Computed values

Crystal & Space group & Case & Theory & Remark & Result \\
\hline
Ga7N2P3As2 & P1 & O substituting for N (site 2 of 2), 1 in 4 & DFT-r2SCAN & doubtful: the cells may differ in a second way, such as a distortion that only some of them made, so their differences needn't come from the stated change & mean distance from the doped site to its 4 nearest neighbours 2.207 Å \\
aluminium orthovanadate & F-43m & lead-for-aluminum substitution, 1 in 8 & DFT-r2SCAN & - & mean distance from the doped site to its 4 nearest neighbours 2.204 Å; change in volume per atom -6.726 % \\
KNbP2O8 & C2/c & germanium-for-phosphorus substitution, 1 in 8 & DFT-HSE06 & - & mean distance from the doped site to its 4 nearest neighbours 1.752 Å; change in volume per atom 1.842 % \\
silicon(IV) oxide & P-1 & platinum-for-silicon substitution (site 1 of 2), 1 in 12 & DFT-r2SCAN & - & mean distance from the doped site to its 4 nearest neighbours 1.927 Å; change in volume per atom 5.754 % \\
Ag2ZnSiO4 & Pc & iridium-for-silver substitution (site 2 of 2), 1 in 8 & DFT-HSE06 & - & mean distance from the doped site to its 4 nearest neighbours 2.117 Å; change in volume per atom -0.983 % \\
Y2Co2Zn & P4/mbm & Cd substituting for Zn, 1 in 6 & DFT-r2SCAN & - & mean distance from the doped site to its 4 nearest neighbours 2.948 Å \\
Nb2Si3C5 & P3m1 & antimony-for-silicon substitution (site 3 of 3), 16.7% Sb & DFT-r2SCAN & - & mean distance from the doped site to its 4 nearest neighbours 2.413 Å; change in volume per atom 11.33 % \\
CsRbBi2S4 & C2 & Ge substituting for Bi (site 2 of 2), 12.5% Ge & DFT-r2SCAN & - & mean distance from the doped site to its 4 nearest neighbours 2.236 Å; change in volume per atom -2.192 % \\
NbO & Pm-3m & Ba substituting for Nb, 1 in 12 & DFT-PBEsol & - & mean distance from the doped site to its 4 nearest neighbours 2.358 Å; change in volume per atom 5.662 % \\
Ag2ZnSiS4 & Pc & chlorine-for-sulfur substitution (site 2 of 4), 1 in 16 & DFT-r2SCAN & doubtful: the result may have an error that comes from the set-up or the analysis & mean distance from the doped site to its 4 nearest neighbours 2.900 Å \\
chalcopyrite silver indium ditelluride & - & antimony-for-tellurium substitution, 1 in 16 & DFT-r2SCAN & - & mean distance from the doped site to its 4 nearest neighbours 2.765 Å; change in volume per atom -0.307 % \\
thortveitite-type scandium pyrosilicate & - & iridium-for-silicon substitution, 1 in 8 & DFT-HSE06 & - & mean distance from the doped site to its 4 nearest neighbours 1.930 Å; change in volume per atom 1.780 % \\